DFT results

clean InAs(110) surface, etch step COF2(g) → COF (on 1 As) + F (on 1 In) (COF2 breaking its C-F bond), surface area of 1.57 nm² per cell; HSE06-D3(BJ)//r²SCAN+rVV10 (remark: not checked against measurements; a higher saddle may lie on the way; the path starts from an adduct; the saddle covers only a later part of the step; the saddle covers only part of the step); reverse reaction barrier: 1.08 eV
w-AlN, interstitial boron atom (B_i), charge state +1; HSE06 (partly with r²SCAN force constants) + T-matrix (remark: not checked against measurements; the defect's scattering is probably a little low; a charged defect's resonance can depend on the cell's size); lowest resonance frequency of phonon scattering from scattering phase shifts, sharp and broad resonances alike: 5.4 THz